| Compound | Symmetry | Case | Functional | Result |
|---|---|---|---|---|
| Cr-Mn-Al compound Cr₂Mn₃Al | P4/mmm | biaxial ε∥ = +3%, (001) plane | HSEsol | DOS within ~0.2 eV of EF 0.167 states/eV per atom; E(ε) − E(0) 36.77 meV per atom; half-trace of the in-plane stress tensor (compression negative) 17.42 GPa |
| Ta₂WCN₂ | Amm2 | - | OFR2 | DOS within ~0.2 eV of EF 0.074 states/eV per atom |
| La-Cu-Al compound La₂CuAl₃ | Cm | - | r2SCAN+SOC | DOS within ~0.2 eV of EF 0.414 states/eV per atom |
| calcium ruthenium cobalt arsenide CaRuCoAs₂ | I4̄m2 | - | GGA-PBEsol | DOS within ~0.2 eV of EF 0.457 states/eV per atom; polycrystalline shear modulus in the Voigt-Reuss-Hill approximation 35.76 GPa; Hill Young's modulus EH 91.10 GPa; elastic stiffness constant C11 196.5 GPa; elastic stiffness constant C12 89.38 GPa; elastic stiffness constant C13 63.85 GPa |
| W-Ir-Ru compound W₂IrRu | Cmmm | - | BLYP | DOS within ~0.2 eV of EF 0.824 states/eV per atom; average Fermi velocity 5.290 10⁵ m/s |
| scandium hafnium cadmium carbide Sc₂HfCdC | P4/mmm | - | OFR2 | DOS within ~0.2 eV of EF 0.535 states/eV per atom |
| LaAlPAs | P-4m2 | - | GGA-PBEsol | DOS within ~0.2 eV of EF 0.093 states/eV per atom |
| SiGe | R3 | at 2.5 GPa | BLYP | DOS within ~0.2 eV of EF 0.131 states/eV per atom |